Computed values

Calculations on Sn4SeS5 (Pm, #6) with r²SCAN+rVV10 yield a crystallographic density Dx of 5.026 g cm⁻³, an average nearest-neighbor distance of 2.653 Å, a lattice parameter a of 6.713 Å, a unit cell dimension b of 3.874 Å, a lattice parameter c of 9.340 Å and a lattice parameter β (conventional cell) of 103.8 degrees.
Calculations on Mg3La2 (C2/m, #12) with PBEsol (remark: doubtful: the cells may differ in a second way, such as a distortion that only some of them made, so their differences needn't come from the stated change) yield a crystallographic density Dx of 4.234 g cm⁻³, an average nearest-neighbor distance of 3.253 Å and a mean bond length at the Mg site for 12-fold coordination of 3.325 Å.
Calculations on Ba2CaAl (P4/mmm, #123) with r2SCAN yield a crystallographic density Dx of 3.166 g cm⁻³, an average nearest-neighbor distance of 3.714 Å, a lattice parameter a of 4.210 Å, a lattice parameter c of 10.11 Å and a ⟨d⟩ from the Ba site to its 13 NNs of 4.012 Å.
Calculations on Pt2Si3Ge (Pm, #6) with r2SCAN yield a crystallographic density Dx of 9.233 g cm⁻³, an average nearest-neighbor distance of 2.401 Å, a lattice parameter a of 5.656 Å, a unit cell dimension b of 2.854 Å, a lattice parameter c of 6.095 Å and a lattice parameter β (conventional cell) of 90.93 degrees.
Calculations on Ca2CuAuN (P4/mmm, #123) with r2SCAN yield a crystallographic density Dx of 6.421 g cm⁻³, an average nearest-neighbor distance of 2.360 Å, a lattice parameter a of 4.945 Å, a lattice parameter c of 3.751 Å and a ⟨d⟩ from the Cu site to its 2 NNs of 1.876 Å.
Calculations on Na2CuSbS4 (I-42m, #121) with r2SCAN yield a crystallographic density Dx of 3.068 g cm⁻³, an average nearest-neighbor distance of 2.433 Å, a lattice parameter a of 5.470 Å, a lattice parameter c of 13.01 Å and a ⟨d⟩ from the Na site to its 4 NNs of 2.719 Å.
With r2SCAN, we obtain for zinc-blende BeSe (F-43m) (+1.6% biaxial strain in the (110) plane) a crystallographic density Dx of 4.132 g cm⁻³, an average nearest-neighbor distance of 2.245 Å, a distance from selenium to the closest atom in its first coordination shell of 2.245 Å, a distance from selenium to the furthest atom in its first coordination sphere of 2.267 Å and a strain perpendicular to the (110) plane of -0.697 %. Measurements on unstrained BeSe (sphalerite, F-43m) find a density of 4.315 g/cm³.
Calculations on LaCuS2 (R-3m, #166) with r2SCAN yield a crystallographic density Dx of 3.750 g cm⁻³, an average nearest-neighbor distance of 2.309 Å, a lattice parameter a of 4.416 Å, a lattice parameter c of 20.97 Å and a ⟨d⟩ from the Cu site to its 2 NNs of 2.111 Å. As measured, LaCuS2 (monoclinic, P21/c) has a density of 5.29 g/cm³ (single crystal, directly measured density).